Compound	Space group	Case	Theory	Remark	Result
Co	Fm3̄m	freestanding (111) thin film (t = 0.2 nm), 1 ML thick	r²SCAN on rescaled PBEsol geometries	-	density of states at the Fermi level 2.10 states/(eV atom)
alpha-quartz SiO₂	P3₂21	oxygen divacancy, charge +1, spin 1/2, about C1 symmetry, nucleus: Si with 2 O at 1.64 Å and 1 Si at 2.41 Å, with the most spin	PBEsol on HSE06 geometries	this charge is never the stable one; the isotropic part lacks core polarization	²⁹Si a_iso -675 MHz; b(²⁹Si) (A∥ = a + 2b) -60.5 MHz
initially bare Si(100), with buckled dimers (p(2×2)), after adding 13.5 F per nm²	-	one impact of a neutral 25 eV Ar atom, incident along the normal, aimed at a point 0.1 Å from the highest Si atom, on a line that passes 1.30 Å from F 0.8 Å above the top and 1.50 Å from F 0.6 Å above the top, slab at 0 K, depths below the host's highest atom, negative above it	r²SCAN molecular dynamics	one trajectory, not a mean	depth z of the projectile 60 fs into the simulation -1.78 Å; depth z of the projectile 81.4 fs into the simulation -2.38 Å; depth z of the projectile 102.4 fs into the simulation -3.01 Å; depth z of the projectile 123.1 fs into the simulation -3.63 Å
HCOOH* → COOH* + H* on Mo(110) precovered with 5.3 Br/nm²	-	cell cross-section 1.12 nm^2	rev-vdW-DF2	the barrier may be too high, as the path starts above the reactants' lowest state; the layer rearranges into a higher form than its reference, and a lower one may exist	breaking C-H bond distance at the TS 1.49 Å; abs(ν_imag) at the TS, rigid slab 667 cm^-1; total net Bader charge of the adsorbed species in the TS geometry -0.93 e; zero-point energy correction to the forward activation energy -0.14 eV